Simulation summary

## fluorite-type terbium dioxide, explicit 4f valence electrons
r2SCAN+U results
Tb spin moment: 6.54 μB
expt.: ordered moment = 6.25 μB (for Tb)

## hcp Tb (space group P63/mmc)
HSE06 results
remark: 4f moments left out
Tb spin moment: 0.39 μB
expt.: ordered moment = 9.5 μB (hcp, for Tb, neutron diffraction)